* bare molybdenum(110), full inhibitor layer of butyltrihydroxysilane (bound by Si(nBu)(OH)3 → SiC4H11O3* + ½ H2), 1.54 nm² cell, 5.2 molecules per nm²: r²SCAN+rVV10 (remark: its electronic state is in doubt; other bonds change too) widest pinhole diameter upon removal of the most weakly adsorbed molecule 0.1 angstrom
* amorphous SiO₂ film surface with an areal OH density of 4.1/nm², full inhibitor layer of ethanol (bound by EtOH + OH* → C2H5O* + H2O), 1.45 nm² cell, 3.4 molecules per nm²: r²SCAN+rVV10 (remark: one patch of a glass that a learned potential made; the slab has a lower form; this layer may not form) widest pinhole diameter upon removal of the most weakly adsorbed molecule 4.8 angstrom, fraction of the surface shadowed by the molecules' van der Waals spheres 0.62, diameter of the largest opening between the molecules 4.2 angstrom, average adsorbate height above the surface (to the top atom of each molecule) 2.1 angstrom